Computed values

vacuum-separated HfO2 (101) slab containing 6 cation planes and constructed from the tetragonal structure (space group P42/nmc), indexed on a 3.6 × 3.6 × 5.2 Å cell, with 2 H2O taken up on each face, doped with 1 Si for Hf per 45 Å² cell, dopants in the second cation layer at the face with the lower vacuum level before doping by r²SCAN on r²SCAN+rVV10 geometries (remark: the same calculation in r2SCAN+rVV10 missed its lab check) -> segregation energy E_seg with respect to the middle of the film (negative values favor segregation) -0.511 eV per Si